First-principles data

Crystal; Symmetry; System; Method; Reciprocal of the direction-averaged inverse hole effective mass [m0]
SbNO; I2_12_12_1; -3% axial strain in the [001] direction; HLE17; 4.541